According to r2SCAN+rVV10, a loss peak (mostly the antisymmetric Si-O stretch of O bonded to two Si) in the infrared difference spectrum (after less before, reacting groups only, field normal to the surface, 20 cm-1 line width) of the step O-SiMe3* + ZrCl4 → O-ZrCl3* + SiMe3Cl (earlier: SiMe3(NMe2) binds at O-H and loses NMe2 as HNMe2) on (101) surface of α-cristobalite SiO<sub>2</sub> with 4.9 Q³ silanols/nm² (computational cell 1.6 nm² in area) (remark: such values missed their lab check in r2SCAN+rVV10; the product may have lower forms) has an ω<sub>harm</sub> of 1085 cm⁻¹.